First-principles data

crystal & space group & case & functional & remark & result \\
\hline
an extra Pb atom in amorphous Si3N4 & - & charge +1, Fermi level at mid-gap, mean over cells' lowest sites & DD-PBE0 on r2SCAN geometries & not checked against measurements; a learned potential made the glass; charge or spin leaves the guest in some cells; the guest binds to a flaw of the glass in some cells & dissolution energy with respect to a free Pb atom -0.10 eV \\
molybdenum nitride Mo2N & I4_1/amd, #141 & Cu dopant on a N site & PBEsol on r2SCAN geometries & not checked against measurements; the host's order may not be its lowest; the perfect host can distort, which makes this less sure & solution energy of Cu relative to bulk Cu and N2 4.76 eV \\
additional magnesium atom in the amorphous In2O3 matrix & - & defect charge +2, E_F at mid-gap, mean over cells (lowest-energy site in each) & DD-PBE0 on r2SCAN geometries & not checked against measurements; a learned potential made the glass & dissolution energy with respect to a free Mg atom -7.18 eV \\
Ir & Fm-3m, #225 & Br at a vacancy trap site, vacancy creation plus Br insertion beside 12 Ir, HBr dissociating to supply Br and give off H2 & r2SCAN & not checked against measurements & solution energy without ZPE correction 5.39 eV; zero-point-corrected energy of solution ΔE_sol 5.37 eV \\
one Tl interstitial in carbon-doped oxide (SiCOH) with one in four bridges being CH2 & - & defect charge +3, E_F at mid-gap, mean over cells (lowest-energy site in each) & r2SCAN & not checked against measurements; the glass is a bond-switching model & E_sol (ref. bulk Tl) 6.50 eV; dissolution energy with respect to a free Tl atom 4.41 eV \\
TiC & Fm-3m & Ni on Ti's site, rich limits set by the pure elements or spontaneous vacancies, ignoring other compounds & PBEsol on r2SCAN geometries & not checked against measurements & dissolution energy of Ni from bulk Ni (Ti-rich) 3.61 eV; dissolution energy of Ni from bulk Ni (C-rich) 2.95 eV \\
tungsten nitride W2N & I4_1/amd, #141 & Al dopant on a W site & PBEsol on r2SCAN geometries & not checked against measurements; the host's order may not be its lowest & defect formation energy of dissolved Al, chemical potentials fixed by bulk Al and bulk W -0.55 eV \\
additional potassium atom in the amorphous Na2Si2O5 matrix & - & defect charge +1, E_F at mid-gap, mean over cells (lowest-energy site in each) & HSE06 on r2SCAN geometries & not checked against measurements; a learned potential made the glass & dissolution energy with respect to a free K atom -2.60 eV \\